- Sn3AuAg [C2/c, No. 15]: r2SCAN Vzz at the Ag nucleus 2.98 ×10²¹ V/m², Ag-site field-gradient asymmetry parameter 0.60
- Zr2Ge [P-62m]: r2SCAN shear modulus μ 72.6 GPa, Young's modulus E 183 GPa, Poisson's ratio ν 0.26, density 6.94 g/cm3, incompressibility K 127 GPa, AU 0.20
- Ca6Ge2O [Fm-3m, No. 225]: r2SCAN average partial charge on calcium by Bader partitioning 1.28 e, average partial charge on germanium by Bader partitioning -2.57 e, average partial charge on oxygen by Bader partitioning -1.55 e
- IrMgSr [Pnma, No. 62]: r2SCAN ε2 at 0.5 eV excluding the intraband (Drude) term 49, ε2 at 0.75 eV excluding the intraband (Drude) term 23, ε2 at 1 eV excluding the intraband (Drude) term 23, ε2 at 1.25 eV excluding the intraband (Drude) term 24, ε2 at 1.5 eV excluding the intraband (Drude) term 20, ε2 at 2 eV excluding the intraband (Drude) term 16
- CaPd4Al3 [R-3m]: r2SCAN bare conduction-electron plasma energy Ep 5.82 eV, minimum unscreened plasma energy over polarizations 4.95 eV, lowest plasmon energy ħω_pl 14.43 eV, plasmonic FOM (−Re ε/Im ε) at 633 nm 0.75, percentage of solar radiation absorbed by an opaque slab 30 %, visible light transmittance of a 10 nm film 39 %
- Ru2CoLa2 [Immm, No. 71]: r2SCAN La 5d PDOS at EF (states/eV/La atom) 0.49, La 4f PDOS at EF (states/eV/La atom) 0.053, Co 3d PDOS at EF (states/eV/Co atom) 0.98, Ru 4d PDOS at EF (states/eV/Ru atom) 0.60
- InMoS2 [P63/mmc]: HSE06 calculated Eg 0.00 eV
- Sn2Au5Ag5 [C2/m, No. 12]: r2SCAN R(450 nm) 68 %, R(550 nm) 75 %, R(633 nm) 78 %, R(650 nm) 78 %